compound	space group	theory	result
Br5HgMnRb	No. 15	r²SCAN+U+rVV10	absolute value of the spin moment μ_S at the Mn site (SOC included) 4.41 Bohr magnetons
LaMnPt2	R-3m	r²SCAN	absolute value of the spin moment μ_S at the Mn site (SOC included) 3.99 Bohr magnetons
BaFeIrP2	I-4m2	r²SCAN	absolute value of the spin moment μ_S at the Fe site (SOC included) 2.27 Bohr magnetons
ScCmO4	No. 123	r²SCAN	magnitude of the Cm spin magnetic moment with spin-orbit coupling 5.21 Bohr magnetons; absolute value of the spin moment μ_S at the O site (SOC included) 0.21 Bohr magnetons; net spin magnetisation including spin-orbit coupling 4.85 μB per formula unit
AmBe2O7Si2	No. 31	r²SCAN	absolute value of the spin moment μ_S at the Am site (SOC included) 6.29 Bohr magnetons; net spin magnetisation including spin-orbit coupling 6.87 μB per formula unit
Ni2O3Sb	No. 2	r²SCAN+U	absolute value of the spin moment μ_S at the Ni site (SOC included) 1.62 Bohr magnetons
Cs3PbMn2Br9	P-3m1	r²SCAN+U+rVV10	absolute value of the spin moment μ_S at the Mn site (SOC included) 4.52 Bohr magnetons
Ir3La2MnP4	No. 115	r²SCAN	absolute value of the spin moment μ_S at the Mn site (SOC included) 3.53 Bohr magnetons
Tl3Cr2PuSe6	C2/m	r²SCAN+rVV10	absolute value of the spin moment μ_S at the Cr site (SOC included) 3.05 Bohr magnetons; absolute value of the spin moment μ_S at the Pu site (SOC included) 4.52 Bohr magnetons; net spin magnetisation including spin-orbit coupling 10.85 μB per formula unit
Br6HgOs	No. 15	r²SCAN+rVV10	absolute value of the spin moment μ_S at the Os site (SOC included) 1.06 Bohr magnetons
LiMgWF6	P-31c	r²SCAN+U	absolute value of the spin moment μ_S at the W site (SOC included) 1.49 Bohr magnetons
O5PaRb4	No. 79	r²SCAN	absolute value of the spin moment μ_S at the O site (SOC included) 0.16 Bohr magnetons; net spin magnetisation including spin-orbit coupling 1.00 μB per formula unit